Calculated properties

* α-cristobalite SiO2(101) with 4.9 single silanols per nm², reaction Zn-O-H* + InMe3 → Zn-O-InMe2* + CH4 (next cycle's ligand exchange; following O-H* + ZnMe2 → O-ZnMe* + CH4 and then O-ZnMe* + H2O → O-Zn(OH)* + CH4; the grafted Zn is bonded to one O and one OH of the surface), 1.63 nm² cell: transition-state theory on rev-vdW-DF2//r2SCAN+rVV10 (remark: r2SCAN+rVV10 missed its lab check on barriers; a lower path may exist) lg(k/s⁻¹) for passage over the barrier from the adsorbed state at 300 °C 7.1, lg(k/s⁻¹) for passage over the barrier from the adsorbed state at 400 °C 8.0